r2SCAN+rVV10//rev-vdW-DF2 run on surface reaction C5H5* → cyclo[CCHCHCHCH]* + H* over Ru(10-15) (remark: the same calculation in rev-vdW-DF2 missed its lab check) finished: activation energy (E_a) relative to the adsorbed reactant state = 0.29 eV